Computed values

With DFT-r2SCAN, we obtain for Au2GaAl6 in Immm an EFG V_zz (Au) of -1.68 ×10²¹ V/m², a (V_xx − V_yy)/V_zz at the Au site of 0.54, a magnitude of the Au quadrupole coupling constant of 22.2 MHz and a highest ν_NQR(Au) of 11.6 MHz.

Calculations on SrAuZn2Si in #107 with DFT-r2SCAN yield an EFG V_zz (Au) of -18.8 ×10²¹ V/m² and a (V_xx − V_yy)/V_zz at the Au site of 0.00.

Calculations on Ni5Pt2Sb in #69 with DFT-r2SCAN yield an EFG V_zz (Pt) of -9.38 ×10²¹ V/m² and a (V_xx − V_yy)/V_zz at the Pt site of 0.20.

With DFT-r2SCAN, we obtain for SrPt3ZnB in #191 an EFG V_zz (B) of -0.03 ×10²¹ V/m².

With DFT-r2SCAN, we obtain for La7Pt3 in #186 an EFG V_zz (Pt) of 26.2 ×10²¹ V/m² and a (V_xx − V_yy)/V_zz at the Pt site of 0.72.

Calculations on La2AuSi in #11 with DFT-r2SCAN yield an EFG V_zz (Au) of 23.0 ×10²¹ V/m², a (V_xx − V_yy)/V_zz at the Au site of 0.24, a magnitude of the Au quadrupole coupling constant of 305 MHz and a highest ν_NQR(Au) of 154 MHz.

Calculations on Pt2RhIn in P4/mmm with DFT-r2SCAN yield an EFG V_zz (Pt) of -7.11 ×10²¹ V/m² and a (V_xx − V_yy)/V_zz at the Pt site of 0.47.

With r2SCAN+rVV10, we obtain for Ca3Au2Bi3 in #63 an EFG V_zz (Au) of 16.7 ×10²¹ V/m², a (V_xx − V_yy)/V_zz at the Au site of 0.35, a magnitude of the Au quadrupole coupling constant of 220 MHz and a highest ν_NQR(Au) of 112 MHz.

Calculations on BaCaIr2N2 in #115 with DFT-r2SCAN yield an EFG V_zz (Ir) of -54.6 ×10²¹ V/m², a (V_xx − V_yy)/V_zz at the Ir site of 0.05, a magnitude of the Ir quadrupole coupling constant of 1077 MHz and a highest ν_NQR(Ir) of 539 MHz.

Calculations on CsLi6IrO6 in #166 with DFT-r2SCAN yield an EFG V_zz (Ir) of 28.1 ×10²¹ V/m², a (V_xx − V_yy)/V_zz at the Ir site of 0.05, a magnitude of the Ir quadrupole coupling constant of 554 MHz and a highest ν_NQR(Ir) of 277 MHz.

Calculations on CoAuAl2 in #123 with DFT-r2SCAN yield an EFG V_zz (Au) of -12.2 ×10²¹ V/m² and a (V_xx − V_yy)/V_zz at the Au site of 0.01.

Calculations on Pt12Ga3Si in #123 with DFT-r2SCAN yield an EFG V_zz (Si) of -0.29 ×10²¹ V/m².

With DFT-r2SCAN, we obtain for Sr5Au2Ge2 in #64 an EFG V_zz (Au) of -10.3 ×10²¹ V/m², a (V_xx − V_yy)/V_zz at the Au site of 0.24, a magnitude of the Au quadrupole coupling constant of 136 MHz and a highest ν_NQR(Au) of 68.8 MHz.

Calculations on TiV2Ru3 in #123 with DFT-r2SCAN yield an EFG V_zz (Ti) of 0.29 ×10²¹ V/m², a (V_xx − V_yy)/V_zz at the Ti site of 0.11, a magnitude of the Ti quadrupole coupling constant of 1.72 MHz, a highest ν_NQR(Ti) of 0.369 MHz, an EFG V_zz (V) of -1.11 ×10²¹ V/m² and a (V_xx − V_yy)/V_zz at the V site of 0.09.

With DFT-r2SCAN, we obtain for La2AuSi2 in #12 an EFG V_zz (Au) of 34.3 ×10²¹ V/m², a (V_xx − V_yy)/V_zz at the Au site of 0.14, a magnitude of the Au quadrupole coupling constant of 453 MHz and a highest ν_NQR(Au) of 227 MHz.

Calculations on PtSn4 in #125 with DFT-r2SCAN yield an EFG V_zz (Pt) of 6.00 ×10²¹ V/m² and a (V_xx − V_yy)/V_zz at the Pt site of 0.00.